First-principles data

SevenNet-0 (machine-learned potential) run on Cu₅W (R32) finished: bulk modulus = 162 GPa
DFT (PBEsol) run on MgTaRu2 (P4/mmm) finished: bulk modulus = 183 GPa
SG4 run on Al₃CoSi₂Y₃ (P6̄2m) finished: bulk modulus = 103 GPa
DFT (PBEsol) run on NbRuVW (F4̄3m) finished: bulk modulus = 261 GPa
PET-OMat-S (machine-learned potential) run on TiGaN2 (R3m) finished: bulk modulus = 178 GPa
MACE-MPA-0 (machine-learned potential) run on WNi3 (I4/mmm) finished: bulk modulus = 254 GPa
DFT (PBEsol) run on PSeYZr (R3m) finished: bulk modulus = 104 GPa
DFT (PBEsol) run on Mg₄O₄SSr (C2/m) finished: bulk modulus = 92 GPa